HSE predicts that the (Mg(Si)–C(Si)) defect complex in 4H-SiC in No. 186 (4H polytype, charge +1, spin 3/2, on the hexagonal site of Si and the quasi-cubic site of Si, about Cs symmetry, nucleus: Si with 4 C at 1.85 to 1.89 Å, 4.48 Å from the atom with the most spin, mean of 2 alike) has a site spin magnetisation (Voronoi-cell integration) of 0.004 electrons, a local s-channel spin population (PAW-sphere projection) of -0.003 electrons, a l = 1 component of the spin population in the atom's PAW sphere of -0.002 electrons and a d-projected spin magnetization within the atom's PAW sphere of 0.009 electrons. PBEsol on HSE06 geometries predicts that the (Ta(Hf)–La(Hf)) defect complex in baddeleyite-type HfO2 (charge +1, spin 1/2, about C1 symmetry, nucleus: Hf with 7 O at 2.02 to 2.23 Å, 3.12 Å from the atom with the most spin) has a site spin magnetisation (Voronoi-cell integration) of -0.003 electrons. r2SCAN on HSE06 geometries gives the (N(O)–N(O)) defect complex in rutile SnO2 (charge +1, spin 1/2, about C1 symmetry, nucleus: Sn with 4 O at 1.96 to 2.08 Å and 2 N at 2.09 to 2.14 Å, 2.09 Å from the atom with the most spin) (remark: this charge is never the stable one) a site spin magnetisation (Voronoi-cell integration) of 0.002 electrons. DD-PBE0 on HSE06 geometries gives Te on Si's site next to Te on Si's site in diamond cubic Si in Fd-3m (charge +1, spin 1/2, about C3v symmetry, nucleus: Si with 3 Si at 2.33 to 2.34 Å and 1 Te at 2.57 Å, with the most spin, mean of 3 alike) (remark: probably depends on the cell's size) a site spin magnetisation (Voronoi-cell integration) of 0.079 electrons. DD-PBE0 on HSE06 geometries predicts that Pd(Ga) in GaP (charge 0, spin 3/2, about Td symmetry, nucleus: P with 1 Pd at 2.36 Å and 3 Ga at 2.36 Å, 2.36 Å from the atom with the most spin, mean of 4 alike) (remark: the ground state is unsure) has a site spin magnetisation (Voronoi-cell integration) of 0.304 electrons. r2SCAN on HSE06 geometries gives C(O) in A-type La2O3 (charge 0, spin 1, on the O site with 6 La at a mean 2.73 Å, about C2h symmetry, nucleus: La with 6 O at 2.34 to 2.74 Å and 1 C at 2.80 Å, 2.8 Å from the atom with the most spin, mean of 2 alike) a site spin magnetisation (Voronoi-cell integration) of 0.018 electrons. DD-PBE0 on HSE06 geometries predicts that the (Hf(Y)–Al(Y)) defect complex in bixbyite Y2O3 (charge 0, spin 1/2, on the Y site with 6 O at a mean 2.28 Å and the Y site with 6 O at a mean 2.28 Å, about C1 symmetry, nucleus: Y with 6 O at 2.26 to 2.35 Å, 3.8 Å from the atom with the most spin) has a site spin magnetisation (Voronoi-cell integration) of 0.121 electrons. r2SCAN on HSE06 geometries predicts that the (H(i)–Y(Hf)) defect complex in HfZrO4 in No. 7 (polar orthorhombic phase, Hf and Zr in alternate (001) planes, charge -1, spin 1/2, about C1 symmetry, nucleus: Zr with 7 O at 2.10 to 2.30 Å and 1 H at 2.57 Å, with the most spin) (remark: this charge is never the stable one) has a site spin magnetisation (Voronoi-cell integration) of 0.310 electrons.